First-principles data

Formula	System	Method	Remark	Shortest bond from adsorbate H to surface Mo [Å]
H2 on the bare molybdenum (110) surface	not dissociated, surface concentration 0.89E14 cm-2	rev-vdW-DF2	at best metastable, as a reacted form is lower in r2SCAN+rVV10	1.91